First-principles data

* Sr3Bi2Si3O12 (P-3): HSEsol ΔHf -2.7 eV/atom